Computed values

We ran r²SCAN on Ba2La2Cu5Au (space group P-3m1, trigonal) (element: Au) and found that its quadrupolar splitting in the ¹⁹⁷Au Mössbauer spectrum is 2.88 mm/s.